Simulation summary

NiRhPt [Cmcm, No. 63] by r2SCAN meta-GGA → abs(m_spin) on Ni (SOC) 1.02 μ_B, abs(m_spin) on Rh (SOC) 0.79 μ_B, abs(m_spin) on Pt (SOC) 0.36 μ_B, net spin magnetic moment including spin–orbit interaction 2.08 μB per formula unit
HfMnNiAl5 [I4mm, No. 107] by r2SCAN meta-GGA → abs(m_spin) on Mn (SOC) 3.01 μ_B, abs(m_spin) on Ni (SOC) 0.20 μ_B, net spin magnetic moment including spin–orbit interaction 3.13 μB per formula unit
Hf2CoPt [Cmcm, No. 63] by r2SCAN meta-GGA → abs(m_spin) on Co (SOC) 1.55 μ_B
Ba2PuPoO6 [C2/m, No. 12] by r2SCAN meta-GGA → abs(m_spin) on Pu (SOC) 3.37 μ_B, net spin magnetic moment including spin–orbit interaction 3.82 μB per formula unit